Simulation summary

1. OZr2 in P-3m1, (11-20) surface plane, 4.9 Å film: r²SCAN+rVV10 DOS near E_F (about ±0.2 eV) 0.782 states/eV per atom
2. CrMo in Cmmm: DFT-LDA DOS near E_F (about ±0.2 eV) 0.778 states/eV per atom, mean carrier speed at the Fermi energy 5.551 10⁵ m/s
3. AlCaGaZn2 in I-4m2, (100) surface plane, 8.1 Å film: r²SCAN+SOC (remark: doubtful) DOS near E_F (about ±0.2 eV) 0.388 states/eV per atom
4. BaPd2Ga in Pmmn, (010) surface, 13.9 Å film: optPBE-vdW DOS near E_F (about ±0.2 eV) 0.487 states/eV per atom
5. MnNi2 in I41/amd, (001) surface, 5.4 Å film: GGA-PBEsol DOS near E_F (about ±0.2 eV) 1.315 states/eV per atom, maximum site-projected spin moment 3.576 μB
6. AlInS2 in C2/m: HLE17 DOS near E_F (about ±0.2 eV) 0.067 states/eV per atom
7. YRhAl4Ge2 in R-3m, (11-20) surface, 10.2 Å film: GGA-PBEsol (remark: doubtful) DOS near E_F (about ±0.2 eV) 0.339 states/eV per atom
8. Pt2Te in P63/mmc: HISS DOS near E_F (about ±0.2 eV) 0.361 states/eV per atom
9. IrLa6Sn2 in P-62m, (10-10) surface plane, 22.0 Å film: GGA-PBEsol DOS near E_F (about ±0.2 eV) 1.096 states/eV per atom
10. Mo6NbTa2W3 in Immm, (001) surface plane, 20.1 Å film: GGA-PBEsol DOS near E_F (about ±0.2 eV) 0.609 states/eV per atom
11. NaCl-type gallium telluride: r²SCAN-L DOS near E_F (about ±0.2 eV) 0.434 states/eV per atom, mean carrier speed at the Fermi energy 10.41 10⁵ m/s
12. NiHfAs2, (100) film, about 10 Å thick (on the ordered crystal's own axes), with Bi for the outermost As: HSE DOS near E_F (about ±0.2 eV) 0.441 states/eV per atom
13. MnNi3Zn2 in P-3m1, (10-10) surface plane, 10.4 Å film: HSE12 DOS near E_F (about ±0.2 eV) 0.208 states/eV per atom, spin polarization around the Fermi energy 13.12 %, maximum site-projected spin moment 4.286 μB
14. Mg2Pd2Sc in P-3m1, (10-11) surface plane, 12.7 Å film: HSE DOS near E_F (about ±0.2 eV) 0.470 states/eV per atom
15. MgSc2Au2 in P4/mbm, (100) surface, 7.6 Å film: BLYP DOS near E_F (about ±0.2 eV) 0.906 states/eV per atom
16. BaGePRh2 in I4mm: vdW-DF3-opt1 DOS near E_F (about ±0.2 eV) 0.428 states/eV per atom